Calculated properties

GGA-PBEsol run on TaNb2Co6Ga3 in Immm finished: energy of mixing from TaCo2Ga and NbCo2Ga in the Fm-3m structure = -0.391 meV/atom, Poisson's ratio (Hill average) = 0.316, longitudinal speed of sound in a polycrystal = 5.814 km/s, transverse speed of sound in a polycrystal = 3.015 km/s, elastic Debye temperature = 430.4 K